Fe2Mg3O7 (Cmc21) / r2SCAN+U and HSE06 / 11 component of the elastic stiffness tensor in Voigt notation 287 GPa / 12 component of the elastic stiffness tensor in Voigt notation 93.7 GPa / 13 component of the elastic stiffness tensor in Voigt notation 116 GPa / 22 component of the elastic stiffness tensor in Voigt notation 280 GPa / 23 component of the elastic stiffness tensor in Voigt notation 88.8 GPa / 33 component of the elastic stiffness tensor in Voigt notation 279 GPa
Ba3CoO9Ru2 (Cmcm) / DFT-HSE06 / high-frequency relative permittivity 5.47 / refraction index 2.34 / birefringence 0.188 / reflectivity below the band gap 0.161 / high-frequency polarizability α_∞ 29.2 Å³ per formula unit